| Compound | Space group | System | Method | Remark | Result |
|---|---|---|---|---|---|
| BaMgSiS₄ | P2₁/m, #11 | Cs_Ba center, site fraction 1/4 | vdW-DF-cx | doubtful: it includes the strain energy of another functional's geometry | substitution energy E_sub 2.78 eV |
| BaPdCl4 | Pbcn | (010) surface, 6.2 Å film | HSE06 | - | electron affinity (EA) 3.85 eV |
| CrNi₃Te₄ | P4̄3m, #215 | - | PBEsol | - | electronic DOS in a window of about ±0.4 eV centered on the Fermi energy 0.756 states/eV per atom; DOS spin polarization near EF -13.23 %; largest local magnetic moment (spin contribution) 1.165 μ_B |
| Ti₄Au₄Al₃Tl | P4̄3m, #215 | - | HISS | - | longitudinal wave speed cL in a polycrystal 4.820 km s⁻¹; transverse elastic wave velocity in the polycrystal 2.533 km s⁻¹; elastic Debye temperature θD 316.2 K |
| Ta₄V₃ | C2/m, #12 | - | PBEsol | - | calculated Eg 0.00 eV |
| Au₄MgIn₇ | Amm2, #38 | middle pair | HSE06 | - | electronic DOS in a window of about ±0.4 eV centered on the Fermi energy 0.283 states/eV per atom |
| Mn₄AlSnC₂ | P6̄m2, #187 | neutral V_C center, 32-atom host supercell | HISS | not the ground state | electronic DOS in a window of about ±0.4 eV centered on the Fermi energy 0.302 states/eV per atom; DOS spin polarization near EF 7.31 %; total magnetic moment per cell 52.64 μ_B; largest local magnetic moment (spin contribution) 3.661 μ_B |
| PdFe₃CuNi₂ | P1, #1 | - | PBEsol | - | volume per atom 11.6 Å^3/atom |
| Ti₄Co₂Al₅ | P2/m, #10 | - | EAM (force field) | doubtful: it relaxed to a cell whose proportions differ from the given one's by over 8% | incompressibility 63 GPa |
| La₄Ge₃ | I4̄3d, #220 | neutral Laᵢ center, 28-atom simulation cell, La-rich chemical potentials | SevenNet-0 (machine-learned potential) | - | energy of formation 1.66 eV |
| ordered AgTe₀.₅S₀.₅ | Cmc2₁, #36 | neutral V_Ag center (next to 3 Ag, 1 S and 2 Te), 32-atom host supercell | r2SCAN+D4 | - | electronic DOS in a window of about ±0.4 eV centered on the Fermi energy 0.135 states/eV per atom |
| KMo₃Te₃ | P6₃/m, #176 | - | r2SCAN | - | incompressibility 30 GPa |
| (010)-oriented InSeO₃F surface | P2₁/m, #11 | film thickness 10.2 Å | r2SCAN | - | electron affinity (EA) 4.01 eV |
| LiBa₂AlS₄ | P2₁/m, #11 | - | optB88-vdW | - | hole effective mass (harmonic mean over directions) 0.836 m_e |
| Ti₄AlSiC₂ | P6̄m2, #187 | neutral V_Ti center (site 1 of 2), 32-atom host supercell, chemical potentials taken from the elemental phases | r2SCAN+rVV10 | - | energy of formation 5.40 eV |
| (112̄0)-oriented CaPdCuZn surface | R3m, #160 | film thickness 6.4 Å | vdW-DF-C09 | doubtful: it includes the strain energy of another functional's geometry | E_surf 1.44 J m-2 |
| (100)-oriented CsCaMnCl₆ surface | C2, #5 | film thickness 13.8 Å | HSE12 | - | electron affinity (EA) 5.84 eV |
| (001)-oriented ordered Ta₀.₅Nb₀.₅C surface | I4₁/amd, #141 | film thickness 4.4 Å | vdW-DF | - | electronic DOS in a window of about ±0.2 eV centered on the Fermi energy 0.355 states/eV per atom |
| Zr₃VIn₂C₂ | P3m1, #156 | - | AM05 | - | electronic DOS in a window of about ±0.4 eV centered on the Fermi energy 0.451 states/eV per atom |
| Hf₂ZnAl₃ | R3̄m, #166 | - | PET-OMAD-S (machine-learned potential) | - | volume per atom 16.6 Å^3/atom |
| Ba₃Mg₂In₇ | C2/m, #12 | - | r2SCAN | - | a-axis length 11.18 Å; lattice parameter b 6.455 Å; c 10.50 Å |
| MgHfNiZn | F-43m | (110) surface, 8.9 Å film | r2SCAN+rVV10 | - | calculated Eg 0.00 eV |
| (110)-oriented ordered LaP₀.₂Sb₀.₈ surface | I4/mmm, #139 | film thickness 12.7 Å | PET-MAD-S 1.6 (machine-learned potential) | - | E_surf 0.50 J m-2 |
| IrPd2Zn5 | I4/mmm | (100) surface, 3.9 Å film | PBEsol | - | calculated Eg 0.00 eV |